{"formula": "α-cristobalite SiO2(101) with a surface OCH3 density of 4.9 nm⁻²", "case": "reaction OMe* + BuSH → SBu* + MeOH (BuSH = butanethiol), 1.63 nm² cell", "xc": "r2SCAN+rVV10", "length of the new S-Si bond in the product [Å]": 2.10}